Simulation summary

Q: What does GFN1-xTB (tight binding) give for the point defect Ag(Cu)^{0} (site 2 of 2) in tetragonal Cu2AgI4 in I-4 (supercell of 35 atoms)?
A: The D(E) averaged from about 0.4 eV below to about 0.4 eV above EF is 1.366 states/eV per atom.